Calculated properties

Ga vacancy with added 3 H near the interface of Al₂O₃ on GaN(0001), 0.8 Å into the GaN from its (0001) gallium-face interface with Al₂O₃ (interface 1)
functional: hybrid DFT (HSE06)
remark: one site in one model; the defect moves or rebonds away from this site; includes a wider rearrangement of the stack; an unsure charge correction; not checked against measurements
passivation energy gain relative to 3 free H atoms (positive = bound), for charge +4 both with and without the added atoms: 11.01 eV

gallium on the silicon site near the interface of a-SiO₂ on a-InGaZnO₄, 1.3 Å from interface 1 in a-SiO₂, coordinated by 4 O
functional: hybrid DFT (HSE06)
remark: one site in one model
net spin magnetic moment in charge state +1: 0.00 Bohr magnetons
d_min of the Ga atom (bond to O, q = +1): 1.750 Å
IAO-based partial atomic charge on Ga at total charge +1: 1.16 e

an O vacancy with added 2 H near the interface of amorphous HfO2 on amorphous SiO2, 0.8 Å into the amorphous SiO2 from interface 1
functional: HISS
remark: one site in one model; a nearby site is lower; a lower state of another sort isn't counted; the passivant doesn't stay bonded at the defect; an unsure charge correction; not checked against measurements
total binding energy with respect to 2 isolated H atoms (positive = stable), Fermi level at the a-HfO₂ valence band edge: 10.96 eV

atomic Cl on the Mo(111) surface, 1.9 Cl atoms/nm², most stable site
functional: RPBE on rescaled rev-vdW-DF2 geometries
remark: the same calculation in rev-vdW-DF2 missed its lab check on pure metals
E_ads of Cl vs. HCl(g) − ½ H₂(g), negative if exothermic: -1.68 eV

OH-terminated m-ZrO₂(1̄11) (4.5 bridging OH nm⁻²), N atom (bonded to 2 C and Ti; one of 2 alike) of intact adsorbed Ti(NMe2)4, adsorption density 0.75 nm⁻²
functional: PBEsol ΔSCF on r²SCAN+rVV10 geometries
remark: its lab check passed, but had no case like this; a bond of the surface opens
N 1s BE (vs. E_vac of the adsorbate-free surface, one-point calibration to experiment): 402.66 eV

H-saturated diamond(111) with a single H bonded to each surface C atom, ordered monolayer of the alkyne C20H38 (C-H* + R-C≡CH → C-CH=CHR*, R = octadecyl), surface density 4.56 molecules per nm², 1 in each cell
functional: r²SCAN+rVV10 on rev-vdW-DF2 geometries
remark: this kind of calculation missed its lab check; such changes were mostly too negative
coating-induced work function change Δφ from the vacuum level shift under flat-band conditions: -0.46 eV

the reaction O3* → O2* + O* on Ru(0001) precovered with 2.0 CH2CHCHCH2 per nm², 1.02 nm² cell
functional: harmonic transition-state theory on rev-vdW-DF2
remark: this method missed its lab check on clean surfaces' barriers; an adsorbed state may be short-lived; no saddle, as the path falls straight to the products; may be too fast, as any rise to the separated fragments isn't counted; a reactant or product has no intact minimum; further bonds break past the saddle
log10 kb (s⁻¹ per site, unit coverages) at 300 °C: -12.3

amorphous 1:3:2 indium-gallium-zinc oxide, 12 O atoms (those within 4 Å of the defect) at an O vacancy (charge +2; the missing O was bonded to 3 Ga and 1 Zn; nearest metals Ga at 2.1 Å, Ga at 2.3 Å, Ga at 2.3 Å, Zn at 2.4 Å and Ga at 3.0 Å)
functional: DFT (r2SCAN)
remark: not checked against measurements; a learned potential made the glass; without the cell's charged background, about 0.2 eV higher per unit of positive charge
average initial-state O 1s core-level binding energy shift relative to the same atoms in the defect-free structure: 0.44 eV